Within HSE06+D3(BJ), Mo substituting for Al near the interface of amorphous Al₂O₃ on single-layer MoS₂ (distance to interface 1 = 2.3 Å, in a-Al₂O₃, O coordination number 4) (remark: one site in one model; includes a wider rearrangement of the stack; not converged with the cell's size; this method missed its lab check) is found to have a defect level (+3/+2) above the valence band edge of monolayer MoS₂ of 0.52 eV, a trap depth ε(+3/+2) below the monolayer MoS₂ CBM of 1.60 eV, a +3/+2 CTL referenced to the VBM of amorphous Al₂O₃ of 1.16 eV, a thermodynamic transition level (+3/+2), energy below the conduction band minimum of amorphous Al₂O₃ of 4.27 eV, a defect level (+2/+1) above the valence band edge of monolayer MoS₂ of 1.00 eV and a trap depth ε(+2/+1) below the monolayer MoS₂ CBM of 1.12 eV.
Within ωB97X-D3(BJ), the gas-phase reaction MoCp2 + Si(OH)(OSiH3)3 → MoH(OSi(OSiH3)3)Cp2 (second reactant: a molecular model of a lone silanol; surface modeled: silica) is found to have a S(TS) − S(separated reactants) at 298 K and 1 bar on the singlet spin surface of -231.6 J/(mol K) and a zero-point energy correction to the activation enthalpy from separated reactants (singlet pathway) of 0.9 kJ/mol.
A vanadium substitutional on hafnium in hafnon (hafnium(IV) silicate) (charge -1, spin 1, about Cs symmetry, nucleus: O with 1 Si at 1.62 Å, 1 V at 2.10 Å and 1 Hf at 2.22 Å, 2.1 Å from the atom with the most spin, mean of 2 alike) was studied in HSE06, where its smallest-magnitude principal value of the ¹⁷O hyperfine tensor equals 1.50 MHz, its ¹⁷O HFC principal value Aii (second largest in magnitude) equals 3.63 MHz, its largest-magnitude principal value of the ¹⁷O hyperfine tensor equals 4.92 MHz and its core-polarization contribution to the ¹⁷O isotropic hyperfine coupling constant equals -0.06 MHz.
Within r2SCAN, a Zn atom (bonded to 4 O; to 5 O without the defect; 2.59 Å from the defect) at an O vacancy with one H 2.4 Å away (charge -1; as H on metal; the missing O was bonded to 2 In, 1 Ga and 1 Zn; the metals nearest to the vacant site are In at 1.5 Å, In at 1.8 Å, Zn at 2.6 Å, Ga at 2.9 Å and Zn at 3.7 Å) in amorphous In-Ga-Zn oxide (In:Ga:Zn = 5:1:3) (remark: not checked against measurements; a learned potential made the glass; it may ionize in a larger cell; metals trap two of the electrons, and in HSE06 such forms are almost never as stable as charge +1; without the cell's charged background, about 0.2 eV higher per unit of positive charge; with the core hole its sign may differ) is found to have an initial-state Zn 1s core-level shift (CLS) from the mean Zn binding energy in the defect-free film of -0.09 eV and an initial-state Zn 1s core-level shift (CLS) from the same atom's binding energy in the pristine structure of 0.18 eV.
The reaction HCl(g) → Cl(surface) + 1/2 H2(g) on initially bare Ta(110), after adsorbing 4.3 Cl per nm² (0.92 nm² cell) was studied in rev-vdW-DF2//r2SCAN+rVV10 (remark: r2SCAN+rVV10 missed its lab check), where its mean differential reaction energy over the range from zero to this coverage equals -2.49 eV.
Within HSE06 on r2SCAN geometries, an O atom (bonded to 1 In and 2 Ga; 2.87 Å from the defect) at an O vacancy with one H 2.1 Å away (charge -1; as H on metal; the missing O was bonded to 2 In and 1 Ga; the metals nearest to the vacant site are Ga at 1.6 Å, In at 2.0 Å, In at 2.2 Å, In at 3.7 Å and Ga at 3.7 Å) in amorphous indium-gallium oxide (1:1 In:Ga) (remark: such values missed their lab check; a learned potential made the glass; it may ionize in a larger cell; metals trap two of the electrons, and in HSE06 such forms are almost never as stable as charge +1) is found to have a ¹⁷O quadrupole coupling C_Q (eQV_zz/h) of 5.56 MHz.
a near-interface oxygen vacancy in the a-Al₂O₃/ZnO(112̄0) stack (0.5 Å from interface 1 on the ZnO side) was studied in TASK (remark: one site in one model; the same calculation in HSE06 missed its lab check), where its (+2/0) charge transition level above the VBM of ZnO equals 1.19 eV.
Sn migration by the vacancy mechanism in Zr (space group P63/mmc) (on Zr's site, paired with a vacancy of Zr) was studied in r2SCAN (remark: this method missed its lab check on differences between solutes), where its Ea for diffusion, equilibrium cv equals 3.13 eV and its Q at fixed vacancy concentration equals 0.84 eV.
Within DD-PBE0 on HSE06 geometries, Cu on Zn's site next to S on O's site in wurtzite ZnO (space group P63mc) (charge +2, spin 1/2, about C1 symmetry, nucleus: O with 4 Zn at 1.94 to 1.99 Å, 5.43 Å from the atom with the most spin) is found to have a ¹⁷O hyperfine coupling (Axx + Ayy + Azz)/3 of -5.74 MHz, an axial component of the ¹⁷O hyperfine tensor, (A∥ − A_iso)/2 of -1.91 MHz, a ¹⁷O quadrupolar coupling constant CQ of -0.80 MHz and a net unpaired spin inside the atomic Voronoi polyhedron of 0.012 electrons.
The etch step (*N)2(*NH)Si(OH) + H2O(g) + NH3(g) → (*N)2Si(OH)2···*NH2 + NH3(g) (H2O adding across the Si-N back bond (to *NH), with NH3 as the proton's relay) on β-Si₃N₄(0001) slab capped with 6.0 NH₂/nm² and 6.0 NH/nm² (simulation box with 1.50 nm² in-plane area) was studied in r2SCAN+rVV10 (remark: the saddle covers only a later part of the step), where its Δμ⊥ per cell (initial surface → TS, outward positive) equals 0.22 e Å.
Within ωB97M-V/SMD//B3LYP-D4, the 1st TS of Si-O scission in SiGe wet etching (etchant HF, water solvent, cluster model Si(GeH₃)₃-OH) (3 further explicit waters, etchant at 1 mol/L, associative path; at this point: Si-F forms and 2 H transfers) is found to have a WBI(Si–O_leaving) of 0.68, a net atomic charge of the silicon centre from intrinsic atomic orbitals of 0.82 e, a partial charge on the leaving oxygen from intrinsic atomic orbital analysis of -0.86 e and a Wiberg index for the partially formed Si-F bond of 0.30.
The band of the O-H stretch of OH bonded to Hf (the 3rd highest in wavenumber of 3 such; one mode per cell) at the reacting site after the step O-Hf(C5H5)(OH)2* + H2O → O-Hf(OH)3* + CpH (earlier: HfCp(NMe2)3 binds at O-H and loses NMe2 as HNMe2, then H2O replaces the grafted group's NMe2 with OH, releasing HNMe2 (twice)) on OH-terminated α-cristobalite SiO₂(101) with 4.9 single Si-OH groups per nm² (computational cell 1.6 nm² in area) was studied in PBEsol (remark: not checked against measurements; the product may have lower forms; rough, from few k-points), where its IR band intensity per simulation cell (sum over both field directions parallel to the surface) equals 82 km/mol.
the dissociation of adsorbed N2H4 into adsorbed NH2NH and H on CH2CHCH2-precovered Rh(211) (2.8 CH2CHCH2 per nm²) (simulation cell of 1.07 nm² in the surface plane) was studied in harmonic transition-state theory on rev-vdW-DF2 (remark: this method missed its lab check on clean surfaces' barriers), where its log10 kf(200 °C) in s⁻¹ equals 7.4, its log10 kf(300 °C) in s⁻¹ equals 8.4 and its log10 kf(400 °C) in s⁻¹ equals 9.1.
the reaction Ni(Me-amd)2* → Ni(CH3NC(CH3)NCH2)(Me-amd)* + H* on Ni/Si-terminated NiSi(111) precovered with 3.9 CH3 per nm² (1.54 nm² cell, Me-amd: N,N'-dimethylacetamidinate) was studied in optB88-vdW//rev-vdW-DF2 (remark: the same calculation in rev-vdW-DF2 missed its lab check on clean surfaces' barriers; the layer rearranges into a higher form than its reference, and a lower one may exist), where its activation energy from the adsorbed reactant equals 1.09 eV, its apparent activation barrier, referenced to the gas-phase reactant equals -2.30 eV and its transition-state energy relative to that on the clean surface, both referenced to the gas phase equals 1.24 eV.
MgZnO₂:Ce (Pmc2₁, No. 26) with Ce substituting for 3.12% of the Mg (6.6×10²⁰ cm⁻³) (ordered alloy supercell, periodic charge-neutral doping, pristine r2SCAN lattice constants, SOC not included) was studied in LAK on r2SCAN geometries (remark: not checked against measurements), where its Fermi energy measured from the bottom of the conduction band in the dopant-free host with as many added electrons and a uniform neutralizing background equals 0.741 eV.
A cobalt substitutional on magnesium in ordered Mg₀.₂₅Zn₀.₇₅Se (space group P4̄3m, No. 215) (alloy with ordered site occupancies) was studied in DD-RSH-CAM, where its distance between Co and its nearest neighbor Se in the 0 charge state equals 2.48 Å and its distance of the Co atom from the lattice site, charge 0 equals 0.00 Å.
the ligand-exchange pathway from RuHCl(CO)₃ + AlH₃ to RuH₂(CO)₃ + AlH₂Cl in the gas phase was studied in collision theory for hard spheres 5 Å across (remark: not checked against measurements; no saddle was found, and the real rate may be far lower; the pair may be trapped as a complex), where its log10 of an upper limit on the rate constant (cm³ molecule⁻¹ s⁻¹) at 100 °C in the high-pressure limit equals -9.4, its log10 of an upper limit on the rate constant (cm³ molecule⁻¹ s⁻¹) at 200 °C in the high-pressure limit equals -9.3, its log10 of an upper limit on the rate constant (cm³ molecule⁻¹ s⁻¹) at 300 °C in the high-pressure limit equals -9.3 and its log10 of an upper limit on the rate constant (cm³ molecule⁻¹ s⁻¹) at 400 °C in the high-pressure limit equals -9.2.
The ligand transfer F* + Zn(C2H5)2 → C2H5* + ZnF(C2H5), which hands C2H5 to a top Zr atom (originally bonded to 6 F) on β-ZrF4(100) (1.54 nm² cell) was studied in r2SCAN+rVV10 (remark: not checked against measurements), where its initial-state adsorption energy E_ads (negative values indicate binding) equals -0.63 eV and its ΔEr from isolated reactants to desorbed products equals 0.80 eV.
a 4-layer stack of MoSi2N4 in AbBcBbA CaAbAaC AbBcBbA BcCaCcB stacking (stacking order: bottom → top, anions: uppercase) was studied in optB86b-vdW (remark: not checked against measurements; this method probably binds layers somewhat too strongly), where its layer-layer binding energy per vdW interface equals 26.88 meV/Å^2.
An O vacancy holding one H (charge 0; as H on metal; the missing O was bonded to 2 In and 2 Zn; nearest metals In at 2.0 Å, Zn at 2.1 Å, Zn at 2.3 Å, In at 2.6 Å and Zn at 2.7 Å) in amorphous indium-zinc oxide (1:3 In:Zn) was studied in HSE06 (remark: not checked against measurements; a learned potential made the glass; it may ionize in a larger cell), where its energy relative to the average of the two neighboring charge states (positive if this form is never stable) equals 0.94 eV.
An In atom (bonded to 6 O; 3.23 Å from the defect) at an O vacancy with one H 4.1 Å away (charge -1; as H on metal; the missing O was bonded to 2 Ga and 1 Zn; the metals nearest to the vacant site are In at 2.0 Å, In at 2.1 Å, In at 2.4 Å, Ga at 2.8 Å and Ga at 3.5 Å) in amorphous-phase InGaZnO₄ was studied in r2SCAN (remark: such values missed their lab check, which had only other elements; a learned potential made the glass; it may ionize in a larger cell; metals trap two of the electrons, and in HSE06 such forms are almost never as stable as charge +1), where its C_Q(¹¹⁵In) equals 169 MHz and its quadrupolar asymmetry equals 0.72.
Within ωB97M-V/SMD//B3LYP-D4, Ti-O bond breaking by HCl(aq) in TiO₂ modeled as a Ti(OH)₃-OTi(OH)₃ cluster (with 3 extra waters treated explicitly, 1 mol L⁻¹ preassembled etchant, metal first coordinates the incoming group) (remark: this method missed its lab check; the change with temperature is unreliable; the metal has fewer neighbors than in many solids, so may react far more easily than its film; the metal may hold too few waters; ωB97M-V's barriers on metals are below measured ones; forms with a further bridge, which can be much lower, were left out) is found to have a free energy of activation ΔG_act (80 °C, max. rise from reactants or any prior minimum) of 44.7 kJ/mol and a log₁₀(k_TST/s⁻¹) per bond (80 °C, [preassociated etchant] = 1 M) of 6.2.
Within RPBE, wolfram (space group Pm3̄n, No. 223) (A15 crystal, shear plane (001), shear direction [010], cell otherwise free to relax) is found to have a true (Cauchy) shear stress when sheared by 1.4% of 1.37 GPa, a true (Cauchy) shear stress when sheared by 3.5% of 3.44 GPa, a true (Cauchy) shear stress when sheared by 7% of 6.88 GPa, a true (Cauchy) shear stress when sheared by 10.5% of 10.3 GPa, a true (Cauchy) shear stress when sheared by 14% of 13.7 GPa and a true (Cauchy) shear stress when sheared by 17.5% of 16.7 GPa.
a free-standing (011) film of 8 cation layers cut from non-polar orthorhombic (Pbcn) Hf0.5Zr0.5O2 (indexed on a 4.9 × 5.7 × 5.2 Å cell, Hf and Zr in alternate planes, with 2 H2O taken up on each face per 38 Å² cell) was studied in r2SCAN+rVV10 (remark: not checked against measurements; it may have no barrier to the lower form; sensitive to the arrangement of H; only metastable), where its mean length of the bonds from μ_2-OH to cations on the lower-vacuum-level face equals 2.13 Å and its avg. Bader charge of 2-fold cation-coordinated OH on the slab face with lower E_vac equals -0.68 e.